Computed values

H-covered Si(001)-2×1 with unrebonded SB steps, reaction PH3(g) + H* → PH2* + H2(g) (exchange with a surface group; the two bonds swap partners) at a surface Si atom at a step's edge, 4.73 nm² cell by r2SCAN+rVV10 (remark: not checked against measurements) → activation energy from the adsorbed state 2.19 eV, E$_{TS}$ relative to separated reactants 1.98 eV, E$_{b}$,rev referenced to the adsorbed products 2.11 eV, energetic span of the reaction path, desorption included (largest rise from any state to a later one) 2.19 eV
amorphous AlOF (a-AlOF), ligand transfer F* + HCl → Cl* + HF, which hands Cl to a top Al atom (originally bonded to 4 F and 2 O), surface unit cell of 1.39 nm² by RPBE//r2SCAN+rVV10 (remark: r2SCAN+rVV10 missed its lab check on barriers; a higher saddle may lie on the way; one site of one small amorphous model; the barrier may be largely the molecule's release from another site; the saddle may be that of another motion; the starting site has a lower form) → activation energy from the adsorbed state 0.86 eV, transition state energy with respect to the separated reactants 0.99 eV, E$_{a}$,reverse relative to an intermediate 0.62 eV, effective barrier including desorption, defined as the largest rise from any state to a later state 0.99 eV
clean (001) surface of silicon with 2×1 periodicity, reaction Sn (adatom) + Si (top layer) → Sn (top layer) + Si (adatom) (an adatom's exchange into the top layer), surface cell area 2.36 nm² by rev-vdW-DF2//r2SCAN+rVV10 (remark: not checked against measurements; a bare dimer is flat rather than buckled in some state; a structure isn't fully relaxed; its electronic state is in doubt) → forward activation energy 1.21 eV, activation energy of the reverse reaction 0.98 eV, maximum uphill energy along the reaction pathway, from any state to any later one 1.21 eV
Al$_{2}$O$_{3}$ in non-crystalline form, reaction Al-O + CH3OH → Al-OCH3 + H-O of one molecule with one Al-O bond, one bond chosen for a low-lying TS, d(Al–O) = 1.73 Å, ∠Al–O–Al = 127° and 134° from this bond, 4 O on the attacked Al, 3 Al on the leaving O by r2SCAN+rVV10 (remark: barely checked against measurements; a learned potential made the glass; other bonds change too; probably about 0.2 eV too low, to judge by coupled cluster on molecules; the search is unsure in glasses with a metal; includes the molecule's move from another atom, where it may react more easily; the attacked bond doesn't fully break) → energy barrier relative to the most stable pre-reaction complex at the bond 0.33 eV